First-principles data

formula & case & theory & remark & quadrupole coupling C_Q of ¹¹⁵In [MHz] \\
\hline
a-InGaZnO$_4$ obtained at a quenching rate of 3 K ps⁻¹ & In atom (bonded to 6 O at 2.04 to 2.37 Å), defect-free, quenched sample 1 & r2SCAN with semicore states & such values missed their lab check, which had only other elements; a learned potential made the glass; the sign means little, as η is near 1 & 167 \\